## single rhodium atom substituted into the ruthenium lattice 2.1 Å beneath the (0001) face
RPBE on rescaled rev-vdW-DF2 geometries results
remark: the same calculation in rev-vdW-DF2 missed its lab check on pure metals
E_sub (Rh replacing Ru, solid Rh and Ru as references): 0.16 eV
segregation energy relative to the equivalent site 4.2 Å below the surface (negative if this site is favored): 0.20 eV

## Zn in place of one Ni atom in the top plane of the ferromagnetic Ni(100) surface
RPBE on rescaled rev-vdW-DF2 geometries results
remark: the same calculation in rev-vdW-DF2 missed its lab check on pure metals
substitution energy of Zn for Ni relative to solid Zn and ferromagnetic bulk Ni: -0.90 eV
segregation energy relative to the equivalent site 5.2 Å below the surface (negative if this site is favored): -0.50 eV

## single gallium atom substituted into the titanium lattice 2.2 Å beneath the (0001) face
RPBE on rescaled rev-vdW-DF2 geometries results
remark: the same calculation in rev-vdW-DF2 missed its lab check on pure metals; magnetic, but relaxed without spin
ΔE for host + GaH3(g) → host with Ga in place of one Ti + 3/2 H2(g) + Ti(s): -2.03 eV
segregation energy relative to the equivalent site 4.5 Å below the surface (negative if this site is favored): 0.20 eV

## H-doped Pd(111) (one substitutional H in the topmost layer), H at the vacancy edge, cost of creating the vacancy included
rev-vdW-DF2 results
remark: this method missed its lab check on pure metals
H-for-Pd substitution energy vs. ½ H2(g) and bulk Pd: 0.51 eV
segregation energy relative to the equivalent site 4.5 Å below the surface (negative if this site is favored): -0.49 eV

## Nb_Ti defect at a depth of 1.3 Å in Si-terminated C49-TiSi2(021), cell axes ordered a < c < b
r2SCAN+rVV10 on rescaled rev-vdW-DF2 geometries results
remark: the same calculation in rev-vdW-DF2 missed its lab check on pure metals; the real surface would probably be partly covered by its own adatoms
E_sub (Nb replacing Ti, solid Nb and Ti as references): 0.20 eV
segregation energy relative to the equivalent site 4.5 Å below the surface (negative if this site is favored): -0.06 eV

## P_W in a-W64B20N16, averaged over sites
PBEsol on r2SCAN geometries results
remark: not checked against measurements; a learned potential made the glass
substitution energy with bulk P and bulk W as reference states: 0.47 eV

## Nb in place of one Cu atom 2.5 Å below the Cu(110) surface
BEEF-vdW on rescaled rev-vdW-DF2 geometries results
remark: the same calculation in rev-vdW-DF2 missed its lab check on pure metals
E_sub (Nb replacing Cu, solid Nb and Cu as references): 1.05 eV
segregation energy relative to the equivalent site 3.7 Å below the surface (negative if this site is favored): -0.16 eV

## S in place of one Si atom 2.1 Å below the Sc-terminated ScSi(010) surface, axes c < a < b
RPBE on rescaled rev-vdW-DF2 geometries results
remark: the same calculation in rev-vdW-DF2 missed its lab check on pure metals; run without spin, though it may be magnetic
ΔE for host + H2S(g) → host with S replacing one Si + H2(g) + Si(s): -0.29 eV

## Ge substituting for one Si atom in the top layer of Si/Ti-terminated TiSi(210), a > c > b
RPBE on rescaled rev-vdW-DF2 geometries results
remark: the same calculation in rev-vdW-DF2 missed its lab check on pure metals
E_sub (Ge replacing Si, solid Ge and Si as references): -0.13 eV
segregation energy relative to the equivalent site 5.0 Å below the surface (negative if this site is favored): -0.59 eV

## substitutional Zr at the Al site 2.1 Å below the Al/Co-terminated CoAl(110) surface
BEEF-vdW on rescaled rev-vdW-DF2 geometries results
remark: the same calculation in rev-vdW-DF2 missed its lab check on pure metals
E_sub (Zr replacing Al, solid Zr and Al as references): 0.68 eV
segregation energy relative to the equivalent site 4.1 Å below the surface (negative if this site is favored): -0.28 eV

## stepped Ir(211) with one Ir atom at a depth of 4.6 Å replaced by Sc
RPBE on rescaled rev-vdW-DF2 geometries results
remark: the same calculation in rev-vdW-DF2 missed its lab check on pure metals
E_sub (Sc replacing Ir, solid Sc and Ir as references): -1.78 eV

## H in place of one Ni atom 4.3 Å below the Al-terminated NiAl(100) surface, H sits at the side of the vacancy, whose formation is included
rev-vdW-DF2 results
remark: this method missed its lab check on pure metals; the clean slab may be magnetic; run without spin, though it may be magnetic
energy to substitute H for Ni, with H from ½ H2(g) and Ni returned to ferromagnetic Ni(s): 1.56 eV

## Y_Zr in a-Cu50Zr50, averaged over sites
PBEsol on r2SCAN geometries results
remark: not checked against measurements; a learned potential made the glass; only 1 site gave a value
substitution energy with bulk Y and bulk Zr as reference states: 0.18 eV

## Pd on Hf's site in amorphous Hf41Si11N48, mean over sites
DFT (r2SCAN) results
remark: not checked against measurements; a learned potential made the glass
substitution energy with bulk Pd and bulk Hf as reference states: 2.71 eV

## one Ir atom replacing an Co atom in the topmost plane of the spin-polarized, ferromagnetic Co(0001) surface
RPBE on rescaled rev-vdW-DF2 geometries results
remark: the same calculation in rev-vdW-DF2 missed its lab check on pure metals
substitution energy of Ir for Co relative to solid Ir and ferromagnetic bulk Co: -0.11 eV
segregation energy relative to the equivalent site 4.0 Å below the surface (negative if this site is favored): -0.19 eV

## H_Si in CoSi2(110) (Co/Si-terminated, site depth 1.9 Å)
rev-vdW-DF2 results
remark: this method missed its lab check on pure metals
H-for-Si substitution energy vs. ½ H2(g) and bulk Si: 1.71 eV
segregation energy relative to the equivalent site 3.8 Å below the surface (negative if this site is favored): -0.32 eV

## Si-terminated IrSi(011) surface with one Si atom at 2.7 Å depth replaced by Ir, lattice parameters b < a < c
BEEF-vdW on rescaled rev-vdW-DF2 geometries results
remark: the same calculation in rev-vdW-DF2 missed its lab check on pure metals; a whole plane shifted sideways, so it may depend on the slab's size
E_sub (Ir replacing Si, solid Ir and Si as references): 3.49 eV

## In_W in a-Ni55W45, averaged over sites
PBEsol on r2SCAN geometries results
remark: not checked against measurements; a learned potential made the glass; only 1 site gave a value
substitution energy with bulk In and bulk W as reference states: 0.84 eV

## B on W's site in amorphous WSi2, mean over sites
DFT (r2SCAN) results
remark: not checked against measurements; a learned potential made the glass
substitution energy with bulk B and bulk W as reference states: 1.83 eV

## I in place of one Si atom 0.6 Å below the Si-terminated hexagonal MoSi2(10-11) surface, I relaxes off the site
BEEF-vdW on rescaled rev-vdW-DF2 geometries results
remark: the same calculation in rev-vdW-DF2 missed its lab check on pure metals
I_Si defect formation energy with chemical potentials fixed by gas-phase HI minus ½ H2 for I and the elemental solid for Si: -0.50 eV
segregation energy relative to the equivalent site 4.5 Å below the surface (negative if this site is favored): -5.21 eV

## single niobium atom substituted into the molybdenum lattice 1.4 Å beneath the (100) face
r2SCAN+rVV10 on rescaled rev-vdW-DF2 geometries results
remark: the same calculation in rev-vdW-DF2 missed its lab check on pure metals
E_sub (Nb replacing Mo, solid Nb and Mo as references): -0.23 eV
segregation energy relative to the equivalent site 4.6 Å below the surface (negative if this site is favored): -0.01 eV

## Pd in place of one Si atom in the top plane of the Si-terminated NiSi2(111) surface
BEEF-vdW on rescaled rev-vdW-DF2 geometries results
remark: the same calculation in rev-vdW-DF2 missed its lab check on pure metals
E_sub (Pd replacing Si, solid Pd and Si as references): 0.40 eV
segregation energy relative to the equivalent site 4.6 Å below the surface (negative if this site is favored): 0.90 eV

## In in place of one Si atom 1.6 Å below the Ni/Si-terminated NiSi(010) surface, axes b < a < c
RPBE on rescaled rev-vdW-DF2 geometries results
remark: the same calculation in rev-vdW-DF2 missed its lab check on pure metals; metastable, as a structure with a displaced host atom lies lower
ΔE for host + InH3(g) → host with In in place of one Si + 3/2 H2(g) + Si(s): -0.21 eV
segregation energy relative to the equivalent site 5.0 Å below the surface (negative if this site is favored): 0.03 eV

## single palladium atom substituted into the niobium lattice 2.2 Å beneath the (110) face
RPBE on rescaled rev-vdW-DF2 geometries results
remark: the same calculation in rev-vdW-DF2 missed its lab check on pure metals
E_sub (Pd replacing Nb, solid Pd and Nb as references): -0.29 eV
segregation energy relative to the equivalent site 4.6 Å below the surface (negative if this site is favored): 0.53 eV

## Y on Ti's site in amorphous Ti47N33O20, mean over sites
PBEsol on r2SCAN geometries results
remark: not checked against measurements; a learned potential made the glass
substitution energy with bulk Y and bulk Ti as reference states: 0.72 eV

## TiN(100) surface with one N atom 2.1 Å below it replaced by Nb
r2SCAN+rVV10 on rescaled rev-vdW-DF2 geometries results
remark: the same calculation in rev-vdW-DF2 missed its lab check on pure metals; metastable, as a structure with a displaced host atom lies over 1 eV lower
energy to substitute Nb for N, with Nb from Nb(s) and N released as gaseous NH3 minus 3/2 H2: 11.51 eV
segregation energy relative to the equivalent site 4.3 Å below the surface (negative if this site is favored): 0.22 eV

## Ta on Ti's site in amorphous TiB2, mean over sites
DFT (r2SCAN) results
remark: not checked against measurements; a learned potential made the glass
substitution energy with bulk Ta and bulk Ti as reference states: 0.60 eV

## single iridium atom substituted into the rhodium lattice 2.2 Å beneath the (111) face
rev-vdW-DF2 results
remark: this method missed its lab check on pure metals
E_sub (Ir replacing Rh, solid Ir and Rh as references): -0.08 eV
segregation energy relative to the equivalent site 4.3 Å below the surface (negative if this site is favored): 0.00 eV

## Ga substituted for one Ta atom 0.9 Å beneath the N-terminated (10-11) surface of ε-TaN
RPBE on rescaled rev-vdW-DF2 geometries results
remark: the same calculation in rev-vdW-DF2 missed its lab check on pure metals; metastable, as a structure with a displaced host atom lies lower
ΔE for host + GaH3(g) → host with Ga in place of one Ta + 3/2 H2(g) + Ta(s): 1.13 eV
segregation energy relative to the equivalent site 3.3 Å below the surface (negative if this site is favored): -1.01 eV